[PBEsol] InAl2 [P-3m1], (10-10) surface, 10.6 Å film: average DOS within approximately ±0.2 eV of the Fermi level = 0.423 states/eV per atom
[SevenNet-l3i5 (machine-learned potential)] trigonal Fe3Co2Ni [P-3m1]: single-crystal elastic constant C44 = 47.13 GPa, ν_H = 0.255, longitudinal sound velocity v_l (polycrystalline) = 4.184 km s⁻¹, speed of sound (shear waves, polycrystal) = 2.399 km s⁻¹, θ_D^el = 356.9 K
[PBE] tetragonal MgZnSe2(110) surface [P4/mmm], 10.9 Å film: ⟨d_NN⟩ = 2.602 Å, geometric slab thickness excluding atomic radii = 8.537 Å, shortest interatomic distance d_min = 2.494 Å
[PBEsol] RuB2 [Pmmn], (100) surface, 7.1 Å film: surface energy per unit area = 2.95 J/m²
[PBE] NiAs-type SnCu [P63/mmc]: average DOS within approximately ±0.4 eV of the Fermi level = 0.297 states/eV per atom
[PET-MAD-S 1.6+D3(BJ) (machine-learned potential)] Bi2BrI3Cl2, nanosheet: ΔH_f = -0.90 eV per atom
[PBE+D3(BJ)] monoclinic BiSbSe2I2 [P21/m]: calculated lowest direct bandgap = 1.361 eV
[PBE] Ca2N, (11-20) film, about 9 Å thick: average DOS within approximately ±0.2 eV of the Fermi level = 0.337 states/eV per atom